crystal & space group & system & functional & remark & result \\
\hline
NiAs-type BaO & P63/mmc & Lu substituting for Ba, 1 in 18 & AM05 & doubtful & total magnetic moment per cell 0.002 μ_B; largest atomic spin magnetic moment 0.000 μ_B \\
KNbO₃ & #38 & C_O defect (6-fold site), substitution level 1/18 & BLYP & - & total magnetic moment per cell 2 μ_B \\